First-principles data

| crystal | symmetry | system | functional | remark | energy of substitution [eV] |
|---|---|---|---|---|---|
| In6AlP6As | P1 | P-site Si (site 4 of 6), 1 in every 12 substituted | PBEsol | - | 1.85 |
| HfZrCu2Sn4 | P4mm | Sc substituting for Zr, 1 in 4 | r²SCAN | - | -0.12 |
| Mn2CoAl | F-43m | Co-site In, 1 in every 8 substituted | r2SCAN+rVV10 | doubtful | 1.30 |
| Mg2Au4AgZn | P4/mmm | Mg-site Cu (14-fold site), 1 in every 8 substituted | SevenNet-0 (machine-learned potential) | - | 1.44 |
| TaPd | P4/nmm | Ta-site Zr, 1 in every 16 substituted | PBEsol | - | -0.57 |
| HfGeO4 | P4/nbm | Sc substituting for Hf, 1 in 8 | r²SCAN | - | 2.77 |
| Li2CuAsS4 | I-42m | Li-site Ni, 1 in every 8 substituted | r²SCAN | - | 2.21 |
| Zr3AlN2 | P63/mmc | Sn substituting for Zr (6-fold site), 1 in 24 | PBEsol | doubtful: the cell's symmetry or starting geometry may have kept it from a lower structure | 6.90 |